{"compound": "chalcopyrite CuAlSe2", "space_group": "I-42d, no. 122", "system": "tellurium substituting for selenium, 1 in 16", "method": "PBE", "remark": "doubtful: it includes the strain energy of another functional's geometry", "ΔE_sub [eV]": 0.76}
{"compound": "CdO", "space_group": "Fm-3m", "system": "(110) surface, 6.8 Å film", "method": "PBE", "surface energy γ [J/m²]": 1.11, "experiment": "CdO (Fm-3m): mean surface energy 0.5 J/m² (rough surface enthalpy from heat of dissolution of powder, heat of solution calorimetry)"}
{"compound": "C2 Mo1 Si1", "space_group": "P-4m2, no. 115", "method": "PBEsol", "electronic DOS in a window of about ±0.4 eV centered on the Fermi energy [states/eV per atom]": 0.633}
{"compound": "(010)-oriented Co1 Ge1 Ni1 Si1 surface", "space_group": "Pmc2_1, no. 26", "system": "5.7 Å film", "method": "SevenNet-l3i5 (machine-learned potential)", "surface energy γ [J/m²]": 1.69}
{"compound": "Al2 Ni1 Pt1", "space_group": "P2_1, no. 4", "method": "PBE", "remark": "doubtful: it includes the strain energy of another functional's geometry", "formation enthalpy [eV per atom]": -0.81}
{"compound": "Hf1 Mo1 N2", "space_group": "P-6m2, no. 187", "method": "PBEsol", "C13 [GPa]": 174.2, "C33 [GPa]": 669.5, "C44 [GPa]": 194.4, "ν_VRH": 0.241, "polycrystalline longitudinal sound velocity [km s⁻¹]": 7.009, "vt (polycrystal) [km s⁻¹]": 4.092}
{"compound": "Bi2 S3 Sb2 Te3", "system": "free-standing 2D crystal", "method": "PBE+D4", "valence band maximum below the vacuum level [eV]": 5.39}
{"compound": "ordered NbS0.5Se1.5", "space_group": "P3m1, no. 156", "system": "neutral vacant niobium site (next to 6 Se), 24-atom cell, from the pure elements", "method": "PBE+D3(BJ)", "defect formation enthalpy ΔHf [eV]": 4.36}